Calculated properties

DFT-PBEsol gives Mg$_4$CdHgS$_6$ (No. 10) a hole eff. mass (directional harmonic avg.) of 0.596 m0, a G$_{Hill}$ of 32.69 GPa, a Young's modulus (Voigt–Reuss–Hill average) of 86.20 GPa, a Poisson's ratio from the Hill-averaged bulk and shear moduli of 0.319 and a longitudinal wave velocity of the polycrystalline aggregate of 5.201 km s⁻¹.
DFT-r2SCAN gives AlGaS$_2$Te (No. 25) (shear strain of +4.5% between the [100] and [001] directions) a hole eff. mass (directional harmonic avg.) of 1.992 m0, an E$_{strain}$ of 3.964 meV atom⁻¹ and a shear stress of 1.093 GPa.
DFT-PBEsol predicts that indium pyrosilicate (No. 12) (uniaxial [001] strain of -1.6%) (remark: doubtful) has a hole eff. mass (directional harmonic avg.) of 1.956 m0.
DFT-r2SCAN gives HMnOI (Cmc21) a hole eff. mass (directional harmonic avg.) of 0.551 m0 and a largest local magnetic moment (spin contribution) of 4.524 μ_B.
SCAN gives SiGeS$_4$ (No. 82) (-3% equibiaxial strain in (100)) a hole eff. mass (directional harmonic avg.) of 1.092 m0.
DFT-r2SCAN gives Na2CdSiS4 (I-42m) a hole eff. mass (directional harmonic avg.) of 1.344 m0, a G$_{Hill}$ of 8.74 GPa, a Young's modulus (Voigt–Reuss–Hill average) of 24.52 GPa, a C11 of 53.24 GPa and a C12 of 42.38 GPa.
r2SCAN-L gives ZnCdTe$_2$ (No. 115) (uniaxial [110] strain of +3%) a hole eff. mass (directional harmonic avg.) of 0.227 m0.
optPBE-vdW gives C$_4$Cl$_6$Ge$_2$O$_4$Ru (No. 14) (4 GPa) (remark: doubtful) a hole eff. mass (directional harmonic avg.) of 3.144 m0.
BEEF-vdW gives LaSeH (No. 187) a hole eff. mass (directional harmonic avg.) of 0.498 m0, a G$_{Hill}$ of 46.14 GPa, a Young's modulus (Voigt–Reuss–Hill average) of 113.1 GPa, a C11 of 135.5 GPa and a C12 of 43.67 GPa.
DFT-PBEsol gives LaAgSeTe (No. 166) a hole eff. mass (directional harmonic avg.) of 0.643 m0.
rev-vdW-DF2 predicts that Ge2S3H2 (R-3) (-1.5% biaxial strain in the (0001) plane) (remark: doubtful: two programs disagree under rev-vdW-DF2) has a hole eff. mass (directional harmonic avg.) of 6.061 m0.
r2SCAN+rVV10 gives C$_6$N$_6$O$_3$ (No. 4) ((001) plane strained biaxially by +2.25%, remaining dimensions unchanged) (remark: doubtful) a hole eff. mass (directional harmonic avg.) of 6.175 m0.
r2SCAN+rVV10 gives C$_2$H$_8$N$_6$NiS$_2$ (No. 14) (2 GPa) (remark: doubtful) a hole eff. mass (directional harmonic avg.) of 4.185 m0.
TASK gives ZnGa$_2$SSe$_3$ (No. 1) a hole eff. mass (directional harmonic avg.) of 0.457 m0.
TASK gives YbFCl (P4/nmm) (at 12 GPa) (remark: 4f levels left out) a hole eff. mass (directional harmonic avg.) of 1.116 m0 and a median photon energy hν for optical transitions of 13.16 eV.
TASK gives KMg$_4$PAs$_2$ (No. 123) (2 GPa) (remark: doubtful) a hole eff. mass (directional harmonic avg.) of 0.649 m0.